Simulation summary

| Formula | Symmetry | Case | Method | Calculated energy gap [eV] |
|---|---|---|---|---|
| hexagonal sodium sulphide (Na2S) | P63/mmc | under 4 GPa pressure | HSE06@PBE | 3.03 |